formula & space group & method & calculated band gap (including any spin-orbit correction) minus the self-trapped hole level depth [eV] \\
\hline
CsTeOF$_5$ & P1 & derived from HSE06, and from the study of self-trapping (r²SCAN, with the carrier's self-interaction removed), with any spin-orbit correction & 1.95 \\
alpha-CuAlCl$_4$ & - & derived from HSE06, and from the study of self-trapping (r²SCAN, with the carrier's self-interaction removed), with any spin-orbit correction & 3.74 \\
K$_5$In(CN$_2$)$_3$ & P1 & derived from HSE06, and from the study of self-trapping (r²SCAN+rVV10, with the carrier's self-interaction removed), with any spin-orbit correction & 1.82 \\
Rb$_3$Zn$_4$InF$_{12}$ & Im$\bar{3}$m & derived from HSE06, and from the study of self-trapping (r²SCAN+rVV10, with the carrier's self-interaction removed), with any spin-orbit correction & 1.73 \\